DFT results

[DFT-PBEsol] CuNiLaSi2 (I-4m2): product of resistivity and electron mean free path along the c direction = 9.579 10⁻¹⁶ Ω m²
[DFT (r2SCAN)] ScGeS (P4/nmm): product of resistivity and electron mean free path along the c direction = 113.1 10⁻¹⁶ Ω m²
[DFT (r2SCAN)] Si2Al3 (R-3m): product of resistivity and electron mean free path along the c direction = 5.854 10⁻¹⁶ Ω m²
[DFT (r2SCAN)] BaLaZn2Ge2 (P-3m1): product of resistivity and electron mean free path along the c direction = 110.9 10⁻¹⁶ Ω m²
[DFT (r2SCAN)] ZrSc2Zn2 (I4/mmm), on the lattice of Mg2Sc2Zr: product of resistivity and electron mean free path along the c direction = 27.93 10⁻¹⁶ Ω m²
[DFT-PBEsol] ZrAuLi (I4mm), on the lattice of ZrAuCu: product of resistivity and electron mean free path along the c direction = 66.12 10⁻¹⁶ Ω m²
[DFT (r2SCAN)] Cu3InY2 (P4mm), on the lattice of Y2AgCu3: product of resistivity and electron mean free path along the c direction = 24.84 10⁻¹⁶ Ω m²
[DFT (r2SCAN)] Mo2N (P63/mmc): product of resistivity and electron mean free path along the c direction = 6.367 10⁻¹⁶ Ω m²
[DFT (r2SCAN)] IrCu (P4mm): product of resistivity and electron mean free path along the c direction = 15.22 10⁻¹⁶ Ω m²
[BEEF-vdW] Al4Cu (R-3m), on the lattice of AgAl4: product of resistivity and electron mean free path along the c direction = 8.913 10⁻¹⁶ Ω m²
[DFT-PBEsol] Zn5Rb (P6/mmm): product of resistivity and electron mean free path along the c direction = 6.628 10⁻¹⁶ Ω m²
[DFT-PBEsol] IrRu2Hf3 (P4/mmm): product of resistivity and electron mean free path along the c direction = 18.83 10⁻¹⁶ Ω m²
[DFT-PBEsol] Rh2NiInB (P4/mmm): product of resistivity and electron mean free path along the c direction = 85.77 10⁻¹⁶ Ω m², Poisson's ratio (Hill) = 0.311, polycrystalline P-wave velocity = 5.759 km s⁻¹, transverse elastic wave velocity in the polycrystal = 3.018 km s⁻¹, Debye temperature from elastic constants = 427.9 K
[DFT-PBEsol] NbV5 (P-3m1): product of resistivity and electron mean free path along the c direction = 5.193 10⁻¹⁶ Ω m², Poisson's ratio (Hill) = 0.400, polycrystalline P-wave velocity = 5.923 km s⁻¹, transverse elastic wave velocity in the polycrystal = 2.417 km s⁻¹, Debye temperature from elastic constants = 340.1 K
[DFT (r2SCAN)] CuInSn (P42/mmc): product of resistivity and electron mean free path along the c direction = 11.12 10⁻¹⁶ Ω m²
[DFT-PBEsol] ordered Sr1.5Ca0.5Mg (P4/mmm): product of resistivity and electron mean free path along the c direction = 28.88 10⁻¹⁶ Ω m², Poisson's ratio (Hill) = 0.254, polycrystalline P-wave velocity = 3.607 km s⁻¹, transverse elastic wave velocity in the polycrystal = 2.071 km s⁻¹, Debye temperature from elastic constants = 202.1 K
[DFT (r2SCAN)] SrCuGe2Si (I4mm): product of resistivity and electron mean free path along the c direction = 78.13 10⁻¹⁶ Ω m²
[DFT-PBEsol] Ga2C (P63/mmc): product of resistivity and electron mean free path along the c direction = 26.50 10⁻¹⁶ Ω m²
[DFT (r2SCAN)] CaGeO (P4/nmm): product of resistivity and electron mean free path along the c direction = 838.5 10⁻¹⁶ Ω m²
[DFT (r2SCAN)] PtZn2SrGe (I4mm), on the lattice of SrMg2PtGe: product of resistivity and electron mean free path along the c direction = 11.73 10⁻¹⁶ Ω m²
[DFT (r2SCAN)] Ni2ZrSi2 (I4/mmm), +1.5% uniaxial strain along [001]: product of resistivity and electron mean free path along the c direction = 7.250 10⁻¹⁶ Ω m²
[DFT-PBEsol] AlW2 (I4/mcm), on the lattice of Nb2Al: product of resistivity and electron mean free path along the c direction = 9.961 10⁻¹⁶ Ω m²
[DFT-PBEsol] PtMo2Ti2 (I4/mmm) (remark: doubtful): product of resistivity and electron mean free path along the c direction = 19.41 10⁻¹⁶ Ω m²
[DFT (r2SCAN)] AuRu2Ti3 (P4/mmm): product of resistivity and electron mean free path along the c direction = 15.40 10⁻¹⁶ Ω m²
[DFT-PBEsol] ScBaSb (P4/nmm): product of resistivity and electron mean free path along the c direction = 31.37 10⁻¹⁶ Ω m², Poisson's ratio (Hill) = 0.290, polycrystalline P-wave velocity = 2.793 km s⁻¹, transverse elastic wave velocity in the polycrystal = 1.518 km s⁻¹, Debye temperature from elastic constants = 159.2 K
[optPBE-vdW] LaLuH4 (P4/mmm), 1 + 1 superlattice: product of resistivity and electron mean free path along the c direction = 17.84 10⁻¹⁶ Ω m²
[DFT (r2SCAN)] Y2CuIn (P4/mmm): product of resistivity and electron mean free path along the c direction = 17.20 10⁻¹⁶ Ω m²
[DFT (r2SCAN)] SrAlGaGe2 (I-4m2) (remark: doubtful: it relaxed to a cell whose proportions differ from the given one's by over 8%): product of resistivity and electron mean free path along the c direction = 37.26 10⁻¹⁶ Ω m²
[DFT (r2SCAN)] Pt4Mo (I4/m): product of resistivity and electron mean free path along the c direction = 12.43 10⁻¹⁶ Ω m²
[DFT-PBEsol] RuW4 (I4/mmm), on the lattice of W4Ag: product of resistivity and electron mean free path along the c direction = 6.819 10⁻¹⁶ Ω m²
[DFT-PBEsol] LaAu2ZnSi (I-4m2), on the lattice of LaAu2ZnAl: product of resistivity and electron mean free path along the c direction = 22.12 10⁻¹⁶ Ω m²
[DFT (r2SCAN)] Ru3Hf2Zr (P4/mmm), on the lattice of ZrTi2Ru3: product of resistivity and electron mean free path along the c direction = 16.82 10⁻¹⁶ Ω m²